1. Cu6MgOF11 (P1, #1): r2SCAN+U avg. Bader charge (Cu) 1.29 e, avg. Bader charge (Mg) 1.80 e, avg. Bader charge (O) -1.11 e, avg. Bader charge (F) -0.76 e
2. CaPtGeO6 (P-31c, #163): r2SCAN meta-GGA formation energy from the elements -1.53 eV atom⁻¹
3. NaAu(NO3)4 (P2_1/c, #14): r2SCAN meta-GGA avg. Bader charge (Na) 0.92 e, avg. Bader charge (Au) 1.32 e, avg. Bader charge (N) 0.90 e, avg. Bader charge (O) -0.49 e
4. Hf2Co2Cu (Immm): r2SCAN meta-GGA (ρλ)_max (worst transport axis) 19.0 ×10⁻¹⁶ Ω m²